Calculated properties

ωB97M-V/SMD//B3LYP-D4 predicts that the first transition state in the aqueous cleavage of the Ti-N bond of Ti(OH)3-NHTi(OH)3 (a cluster model of the oxidised surface of a nitride of Ti) by H2PO4⁻ (3 further explicit waters, etchant at 1 mol/L, a path on which the metal first binds the new group; at this point: Ti-O forms) has a Wiberg bond index of the Ti–N bond to the leaving group of 0.57, an IAO charge on the central Ti atom of 1.50 e, a leaving N atom charge (IAO) of -0.95 e and a Wiberg bond order of the Ti–O bond being formed of 0.05. ωB97M-V/SMD//B3LYP-D4 gives the second transition state in the aqueous cleavage of the Ti-N bond of Ti(OH)3-NHTi(OH)3 (a cluster model of the oxidised surface of a nitride of Ti) by H2PO4⁻ (3 further explicit waters, etchant at 1 mol/L, a path on which the metal first binds the new group; at this point: Ti-N breaks) a Wiberg bond index of the Ti–N bond to the leaving group of 0.04, an IAO charge on the central Ti atom of 1.52 e and a leaving N atom charge (IAO) of -0.91 e. ωB97M-V/SMD//B3LYP-D4 predicts that the first transition state in the aqueous cleavage of the Ti-N bond of Ti(OOH)(OH)2-NHTi(OH)3 (a cluster model of titanium nitride in peroxide) by HF with H3O⁺ (3 further explicit waters, etchant at 1 mol/L, its parts already together, a path on which the metal first binds the new group; at this point: Ti-F forms and H transfer) has a Wiberg bond index of the Ti–N bond to the leaving group of 0.50, an IAO charge on the central Ti atom of 1.48 e, a leaving N atom charge (IAO) of -0.93 e and a Wiberg bond order of the Ti–F bond being formed of 0.11. ωB97M-V/SMD//B3LYP-D4 gives the first transition state in the aqueous cleavage of the Ti-N bond of Ti(OH)3-NHTi(OH)3 (a cluster model of the oxidised surface of a nitride of Ti) by NH3 (3 further explicit waters, etchant at 1 mol/L, a path on which the metal first binds the new group; at this point: Ti-N forms) a Wiberg bond index of the Ti–N bond to the leaving group of 0.58, an IAO charge on the central Ti atom of 1.49 e, a leaving N atom charge (IAO) of -0.96 e and a Wiberg bond order of the Ti–N bond being formed of 0.06. ωB97M-V/SMD//B3LYP-D4 predicts that the third transition state in the aqueous cleavage of the Ti-N bond of Ti(OH)3-NHTi(OH)3 (a cluster model of the oxidised surface of a nitride of Ti) by H2O2 (keeping its O-O bond) (3 further explicit waters, etchant at 1 mol/L, a path on which the metal first binds the new group; at this point: Ti-O forms and H transfer) has a Wiberg bond index of the Ti–N bond to the leaving group of 0.49, an IAO charge on the central Ti atom of 1.46 e, a leaving N atom charge (IAO) of -0.92 e and a Wiberg bond order of the Ti–O bond being formed of 0.43. ωB97M-V/SMD//B3LYP-D4 predicts that the first transition state in the aqueous cleavage of the Ti-N bond of Ti(OOH)(OH)2-NHTi(OH)3 (a cluster model of titanium nitride in peroxide) by H3PO4 (3 further explicit waters, etchant at 1 mol/L, a path on which the metal first binds the new group; at this point: Ti-O forms) has a Wiberg bond index of the Ti–N bond to the leaving group of 0.45, an IAO charge on the central Ti atom of 1.37 e, a leaving N atom charge (IAO) of -0.94 e and a Wiberg bond order of the Ti–O bond being formed of 0.05. ωB97M-V/SMD//B3LYP-D4 predicts that the first transition state in the aqueous cleavage of the Ti-N bond of Ti(OH)3-NHTi(OH)3 (a cluster model of the oxidised surface of a nitride of Ti) by HBr (3 further explicit waters, etchant at 1 mol/L, its parts already together, a path on which the metal first binds the new group; at this point: Ti-Br forms) (remark: the vibrations don't confirm a saddle) has a Wiberg bond index of the Ti–N bond to the leaving group of 0.63, an IAO charge on the central Ti atom of 1.53 e, a leaving N atom charge (IAO) of -0.92 e and a Wiberg bond order of the Ti–Br bond being formed of 0.05.